Computed values

- W at the symmetric tilt GB in hcp Ru with boundary plane (10-11) and tilt axis [1-210], on Ru sites, solute coverage 1.52 atoms/nm²: r2SCAN + Landauer transport (remark: this method missed its lab check on pure metals' clean boundaries; may not be converged) added area-specific resistance vs. the undoped boundary 0.042 fΩ m², specific resistance (resistance × area) 0.327 fΩ m², average electron reflection coefficient 34.7 %, area-normalized Landauer conductance 1.061 ×10¹⁵ S/m²
- bcc Mo Σ33 (33.6°) asymmetric grain boundary (-2 -13 5)/(-3 -3 2) with an O interstitial, position 47 in the MLIP stability order of 90 sites (most stable = 1), coverage of 0.72 solute atoms per nm²: r2SCAN + Landauer transport (remark: this method missed its lab check on pure metals' clean boundaries) added area-specific resistance vs. the undoped boundary 0.049 fΩ m², specific resistance (resistance × area) 0.887 fΩ m², 1 − T̄ for electrons incident from the (-2 -13 5) grain (T̄ = mean transmission probability) 52.2 %, 1 − T̄ for electrons incident from the (-3 -3 2) grain (T̄ = mean transmission probability) 51.5 %, area-normalized Landauer conductance 0.5846 ×10¹⁵ S/m²